First-principles data

rev-vdW-DF2 run on Hf(NH3)F3* dissociation into HfF3* and NH3* on the Hf/N-terminated HfN(100) surface (remark: this method missed its lab check) finished: activation barrier from the adsorbed reactant = 0.60 eV
optB88-vdW//rev-vdW-DF2 run on the reaction Mo(CH2CHCHCH2)3* → Mo(CH2CHCHCH2)2(CH2CHCHCH)* + H* on Mo(110) precovered with 11.4 O per nm², 1.75 nm² cell (remark: the same calculation in rev-vdW-DF2 missed its lab check on clean surfaces' barriers; the layer has a lower arrangement that the search missed; a lower path may have been missed) finished: activation barrier from the adsorbed reactant = 0.75 eV
RPBE//rev-vdW-DF2 run on the reaction CH3CCHCCH* → CH2CCHCCH* + H* on Al-terminated NiAl(100) finished: activation barrier from the adsorbed reactant = 1.02 eV
r2SCAN+rVV10//rev-vdW-DF2 run on the reaction CF3C(O)CCOH* → CF3C(O)CCO* + H* on Rh(100) (remark: the same calculation in rev-vdW-DF2 missed its lab check) finished: activation barrier from the adsorbed reactant = 1.29 eV, energy of the transition state relative to the gas-phase reactant = -3.86 eV
r2SCAN+rVV10//rev-vdW-DF2 run on surface reaction SiCl4* → SiCl3* + Cl* on the silicon-terminated (111) face of C54-phase TiSi2 at an initial N(CH3)2 coverage of 3.7 per nm², 1.36 nm² cell (remark: the same calculation in rev-vdW-DF2 missed its lab check on clean surfaces' barriers; the barrier may be too high, as the path starts above the reactants' lowest state) finished: activation barrier from the adsorbed reactant = 1.42 eV, energy of the transition state relative to the gas-phase reactant = 1.05 eV, energy of the transition state less that on the clean surface, both relative to the gas = 0.69 eV
optB88-vdW//rev-vdW-DF2 run on elementary step SiH3CH3* → CH3* + SiH3* on the Si-terminated tetragonal MoSi2(112) slab bearing 4.0 N(CH3)2 species per nm², 1.24 nm² cell (remark: the same calculation in rev-vdW-DF2 missed its lab check on clean surfaces' barriers; the barrier may be too low, as DFT didn't follow the whole path) finished: activation barrier from the adsorbed reactant = 1.92 eV, energy of the transition state relative to the gas-phase reactant = 1.52 eV
RPBE//rev-vdW-DF2 run on SiCl4* dissociation into SiCl3* and Cl* on Si-terminated CoSi2(111) with 5.4 preadsorbed Co atoms per nm², 1.12 nm² cell (remark: the program warned about an electronic state; the saddle is mainly another motion than the bond's breaking; the reactant is unbound in this method, so this means little) finished: activation barrier from the adsorbed reactant = 0.28 eV
RPBE//rev-vdW-DF2 run on the reaction CHCCHCHCHC* → CCHCHCHCC* + H* on Al/Ru-terminated RuAl(110) finished: activation barrier from the adsorbed reactant = 0.76 eV